Calculated properties

[HSE06 hybrid DFT] V_O–H complex near the Ge(001)/HfO2 interface, 0.4 Å into the amorphous HfO2 from interface 1, the upper (001) face of Ge against HfO2 (remark: one site in one model; the passivant doesn't stay bonded at the defect; includes a wider rearrangement of the stack; not checked against measurements): E_bind(H) referenced to H interstitial 1.4 Å deep in a-HfO2, EF = (EV + EC)/2 of Ge, positive for binding = 0.13 eV, hydrogen binding energy relative to the interstitial 1.4 Å inside amorphous HfO2, with the Fermi level at the germanium conduction band minimum (positive if bound) = 0.13 eV